Simulation summary

DFT-r2SCAN run on CoSi2 (Fm-3m), free-standing 0.75 nm thick (110) film, 4 atomic layers, 300 K, current along [1-10] (remark: not checked against measurements) finished: ballistic Landauer conductance per unit width at μ − E_F = -0.2 eV = 6.01 G₀/nm, ballistic Landauer conductance per unit width at μ − E_F = -0.1 eV = 6.35 G₀/nm, ballistic Landauer conductance per unit width at μ − E_F = +0.1 eV = 7.88 G₀/nm, ballistic Landauer conductance per unit width at μ − E_F = +0.2 eV = 7.22 G₀/nm
PBEsol on rescaled r2SCAN geometries run on molybdenum disilicide (I4/mmm), free-standing (110) slab, 0.91 nm thick,, 4 atomic layers, 300 K, current along [1-10] (remark: not checked against measurements) finished: ballistic Landauer conductance per unit width at μ − E_F = -0.2 eV = 5.90 G₀/nm, ballistic Landauer conductance per unit width at μ − E_F = -0.1 eV = 6.07 G₀/nm, ballistic Landauer conductance per unit width at μ − E_F = +0.1 eV = 5.80 G₀/nm, ballistic Landauer conductance per unit width at μ − E_F = +0.2 eV = 6.94 G₀/nm
DFT-r2SCAN run on RuAl (Pm-3m), free-standing 1.9 nm thick (110) film, 9 atomic layers, with 7.9 N atoms/nm² adsorbed in an ordered layer on the top face, 300 K, current along [1-10] (remark: not checked against measurements) finished: width-normalised Sharvin conductance G_Sh/W = 18.0 G₀/nm, specific ballistic conductance G_b/A = 0.735 ×10¹⁵ S/m², per-area ballistic conductance ratio (G/A)/(G/A)_bulk = 0.540, conductivity relative to bulk at the same constant relaxation time = 0.348
RPBE on rescaled r2SCAN geometries run on Ir (Fm-3m), free-standing 0.68 nm thick (110) film, 5 atomic layers, with 9.5 F atoms/nm² adsorbed in an ordered layer on the top face, 300 K, current along [001] (remark: not checked against measurements; functionals differ widely on its moments) finished: ballistic Landauer conductance per unit width at μ − E_F = -0.2 eV = 8.82 G₀/nm, ballistic Landauer conductance per unit width at μ − E_F = -0.1 eV = 9.10 G₀/nm, ballistic Landauer conductance per unit width at μ − E_F = +0.1 eV = 8.34 G₀/nm, ballistic Landauer conductance per unit width at μ − E_F = +0.2 eV = 8.13 G₀/nm
PBEsol on rescaled r2SCAN geometries run on tantalum arsenide (I4_1md), free-standing (100) slab, 1.21 nm thick,, 7 atomic layers, 300 K, current along [010] (remark: not checked against measurements; functionals differ widely on its moments) finished: ballistic Landauer conductance per unit width at μ − E_F = -0.2 eV = 3.95 G₀/nm, ballistic Landauer conductance per unit width at μ − E_F = -0.1 eV = 3.29 G₀/nm, ballistic Landauer conductance per unit width at μ − E_F = +0.1 eV = 2.50 G₀/nm, ballistic Landauer conductance per unit width at μ − E_F = +0.2 eV = 2.66 G₀/nm
RPBE on rescaled r2SCAN geometries run on NiSi (Pnma), free-standing 1.84 nm thick (010) film, 11 atomic layers, with 3.5 F atoms/nm² adsorbed in an ordered layer on the top face, 300 K, current along [100] (remark: not checked against measurements) finished: ballistic Landauer conductance per unit width at μ − E_F = -0.2 eV = 11.2 G₀/nm, ballistic Landauer conductance per unit width at μ − E_F = -0.1 eV = 11.4 G₀/nm, ballistic Landauer conductance per unit width at μ − E_F = +0.1 eV = 13.3 G₀/nm, ballistic Landauer conductance per unit width at μ − E_F = +0.2 eV = 12.6 G₀/nm
RPBE on rescaled r2SCAN geometries run on IrAl (Pm-3m), free-standing 0.45 nm thick (100) film, 3 atomic layers, both faces Al-terminated, 300 K, current along [010] (remark: not checked against measurements) finished: ballistic Landauer conductance per unit width at μ − E_F = -0.2 eV = 4.65 G₀/nm, ballistic Landauer conductance per unit width at μ − E_F = -0.1 eV = 5.21 G₀/nm, ballistic Landauer conductance per unit width at μ − E_F = +0.1 eV = 6.74 G₀/nm, ballistic Landauer conductance per unit width at μ − E_F = +0.2 eV = 7.00 G₀/nm
PBEsol on rescaled r2SCAN geometries run on NiAl (Pm-3m), free-standing 1.29 nm thick (100) film, 9 atomic layers, both faces Al-terminated, with 6.1 H atoms/nm² adsorbed in an ordered layer on the top face, 300 K, current along [010] (remark: not checked against measurements) finished: ballistic Landauer conductance per unit width at μ − E_F = -0.2 eV = 14.5 G₀/nm, ballistic Landauer conductance per unit width at μ − E_F = -0.1 eV = 13.9 G₀/nm, ballistic Landauer conductance per unit width at μ − E_F = +0.1 eV = 13.8 G₀/nm, ballistic Landauer conductance per unit width at μ − E_F = +0.2 eV = 13.7 G₀/nm
PBEsol on rescaled r2SCAN geometries run on VSi2 (P6222), free-standing 0.35 nm thick (10-10) film, 5 atomic layers, both faces Si-terminated and cut 0.64 Å above the next Si layer, 300 K, current along [1-210] (remark: not checked against measurements; functionals differ widely on its moments) finished: width-normalised Sharvin conductance G_Sh/W = 3.61 G₀/nm, specific ballistic conductance G_b/A = 0.803 ×10¹⁵ S/m², per-area ballistic conductance ratio (G/A)/(G/A)_bulk = 1.87, conductivity relative to bulk at the same constant relaxation time = 3.82
RPBE on rescaled r2SCAN geometries run on MoP (P-6m2), free-standing 0.65 nm thick (11-20) film, 4 atomic layers, 300 K, current along [1-100] (remark: not checked against measurements) finished: ballistic Landauer conductance per unit width at μ − E_F = -0.2 eV = 5.20 G₀/nm, ballistic Landauer conductance per unit width at μ − E_F = -0.1 eV = 3.52 G₀/nm, ballistic Landauer conductance per unit width at μ − E_F = +0.1 eV = 3.24 G₀/nm, ballistic Landauer conductance per unit width at μ − E_F = +0.2 eV = 4.06 G₀/nm
PBEsol on rescaled r2SCAN geometries run on silver (Fm-3m), free-standing (111) slab, 0.71 nm thick,, 3 atomic layers, 300 K, current along [1-21] (remark: not checked against measurements) finished: ballistic Landauer conductance per unit width at μ − E_F = -0.2 eV = 8.08 G₀/nm, ballistic Landauer conductance per unit width at μ − E_F = -0.1 eV = 8.23 G₀/nm, ballistic Landauer conductance per unit width at μ − E_F = +0.1 eV = 8.60 G₀/nm, ballistic Landauer conductance per unit width at μ − E_F = +0.2 eV = 8.52 G₀/nm
RPBE on rescaled r2SCAN geometries run on copper (Fm-3m), free-standing (111) slab, 1.24 nm thick,, 6 atomic layers, 300 K, current along [10-1] (remark: not checked against measurements) finished: ballistic Landauer conductance per unit width at μ − E_F = -0.2 eV = 18.2 G₀/nm, ballistic Landauer conductance per unit width at μ − E_F = -0.1 eV = 18.4 G₀/nm, ballistic Landauer conductance per unit width at μ − E_F = +0.1 eV = 19.1 G₀/nm, ballistic Landauer conductance per unit width at μ − E_F = +0.2 eV = 19.5 G₀/nm
RPBE on rescaled r2SCAN geometries run on rhodium (Fm-3m), free-standing (111) slab, 1.76 nm thick,, 8 atomic layers, 300 K, current along [10-1] (remark: not checked against measurements; the relaxation wasn't fully converged; functionals differ widely on its moments) finished: ballistic Landauer conductance per unit width at μ − E_F = -0.2 eV = 44.9 G₀/nm, ballistic Landauer conductance per unit width at μ − E_F = -0.1 eV = 41.9 G₀/nm, ballistic Landauer conductance per unit width at μ − E_F = +0.1 eV = 41.1 G₀/nm, ballistic Landauer conductance per unit width at μ − E_F = +0.2 eV = 40.4 G₀/nm
DFT-r2SCAN run on CuAl2 (I4/mcm), free-standing 0.71 nm thick (110) film, 7 atomic layers, both faces Al-terminated and cut 0.77 Å above the next Cu layer, 300 K, current along [1-1-1] (remark: not checked against measurements) finished: ballistic Landauer conductance per unit width at μ − E_F = -0.2 eV = 9.60 G₀/nm, ballistic Landauer conductance per unit width at μ − E_F = -0.1 eV = 9.70 G₀/nm, ballistic Landauer conductance per unit width at μ − E_F = +0.1 eV = 9.59 G₀/nm, ballistic Landauer conductance per unit width at μ − E_F = +0.2 eV = 9.42 G₀/nm
PBEsol on rescaled r2SCAN geometries run on molybdenum (Im-3m), free-standing (110) slab, 0.67 nm thick,, 3 atomic layers, with 7.1 F atoms/nm² adsorbed in an ordered layer on the top face, 300 K, current along [001] (remark: not checked against measurements) finished: width-normalised Sharvin conductance G_Sh/W = 9.53 G₀/nm, specific ballistic conductance G_b/A = 1.11 ×10¹⁵ S/m², per-area ballistic conductance ratio (G/A)/(G/A)_bulk = 0.848, conductivity relative to bulk at the same constant relaxation time = 0.657, fraction of the adsorbate-free film's ballistic conductance along the same lattice direction = 0.717
PBEsol on rescaled r2SCAN geometries run on nickel disilicide (Fm-3m), free-standing (111) slab, 0.31 nm thick,, 3 atomic layers, both faces Si-terminated and cut 0.78 Å above the next Ni layer, 300 K, current along [10-1] (remark: not checked against measurements) finished: width-normalised Sharvin conductance G_Sh/W = 4.25 G₀/nm, specific ballistic conductance G_b/A = 1.06 ×10¹⁵ S/m², per-area ballistic conductance ratio (G/A)/(G/A)_bulk = 1.81, conductivity relative to bulk at the same constant relaxation time = 1.72
PBEsol on rescaled r2SCAN geometries run on RuSi (Pm-3m), free-standing 1.24 nm thick (110) film, 6 atomic layers, 300 K, current along [1-10] (remark: not checked against measurements) finished: ballistic Landauer conductance per unit width at μ − E_F = -0.2 eV = 9.40 G₀/nm, ballistic Landauer conductance per unit width at μ − E_F = -0.1 eV = 8.56 G₀/nm, ballistic Landauer conductance per unit width at μ − E_F = +0.1 eV = 7.21 G₀/nm, ballistic Landauer conductance per unit width at μ − E_F = +0.2 eV = 6.67 G₀/nm
PBEsol + non-self-consistent spin-orbit coupling on rescaled r2SCAN geometries run on tungsten (Im-3m), free-standing (110) slab, 0.67 nm thick,, 3 atomic layers, with 7 O atoms/nm² adsorbed in an ordered layer on the top face, 300 K, current along [001] (remark: not checked against measurements) finished: width-normalised Sharvin conductance G_Sh/W = 7.09 G₀/nm, specific ballistic conductance G_b/A = 0.821 ×10¹⁵ S/m², per-area ballistic conductance ratio (G/A)/(G/A)_bulk = 0.922, conductivity relative to bulk at the same constant relaxation time = 0.613, fraction of the adsorbate-free film's ballistic conductance along the same lattice direction = 0.625
RPBE on rescaled r2SCAN geometries run on tantalum nitride (P-6m2), free-standing (0001) slab, 0.72 nm thick,, 5 atomic layers, both faces Ta-terminated, with 6.7 O atoms/nm² adsorbed in an ordered layer on the top face, 300 K, current along [11-20] (remark: not checked against measurements; a slightly lower magnetic state may exist) finished: width-normalised Sharvin conductance G_Sh/W = 7.63 G₀/nm, specific ballistic conductance G_b/A = 0.812 ×10¹⁵ S/m², per-area ballistic conductance ratio (G/A)/(G/A)_bulk = 19.6, conductivity relative to bulk at the same constant relaxation time = 17.9
RPBE on rescaled r2SCAN geometries run on TiN (Fm-3m), free-standing 3.06 nm thick (111) film, 25 atomic layers, both faces Ti-terminated, 300 K, current along [10-1] (remark: not checked against measurements) finished: ballistic Landauer conductance per unit width at μ − E_F = -0.2 eV = 25.8 G₀/nm, ballistic Landauer conductance per unit width at μ − E_F = -0.1 eV = 27.2 G₀/nm, ballistic Landauer conductance per unit width at μ − E_F = +0.1 eV = 29.7 G₀/nm, ballistic Landauer conductance per unit width at μ − E_F = +0.2 eV = 30.9 G₀/nm
DFT-PBEsol run on cobalt aluminide (Pm-3m), free-standing (100) slab, 0.42 nm thick,, 3 atomic layers, both faces Al-terminated, 300 K, current along [011] (remark: not checked against measurements) finished: ballistic Landauer conductance per unit width at μ − E_F = -0.2 eV = 4.74 G₀/nm, ballistic Landauer conductance per unit width at μ − E_F = -0.1 eV = 4.54 G₀/nm, ballistic Landauer conductance per unit width at μ − E_F = +0.1 eV = 5.46 G₀/nm, ballistic Landauer conductance per unit width at μ − E_F = +0.2 eV = 6.31 G₀/nm
PBEsol + non-self-consistent spin-orbit coupling on rescaled r2SCAN geometries run on RhAl (Pm-3m), free-standing 0.74 nm thick (100) film, 5 atomic layers, both faces Al-terminated, 300 K, current along [010] (remark: not checked against measurements; functionals differ widely on its moments; run without spin, though it may be magnetic) finished: ballistic Landauer conductance per unit width at μ − E_F = -0.2 eV = 5.42 G₀/nm, ballistic Landauer conductance per unit width at μ − E_F = -0.1 eV = 7.05 G₀/nm, ballistic Landauer conductance per unit width at μ − E_F = +0.1 eV = 9.27 G₀/nm, ballistic Landauer conductance per unit width at μ − E_F = +0.2 eV = 10.7 G₀/nm